Computed values

crystal; space group; system; functional; computed energy gap [eV]; expt.
Cr2HfN5Zr2(010) surface; #12; film thickness 8.9 Å; HSE06; 0.0; -
BNi3(100) surface; #63; film thickness 4.1 Å; r2SCAN; 0.0; bulk BNi3 (Pnma): band gap = 0 eV (a metal, no gap)
InVSe2; P-6m2; (11-20) surface, 4.9 Å film; PBEsol; 0.0; -
AgBa2Cu3O4; #12; -; r2SCAN; 1.9; -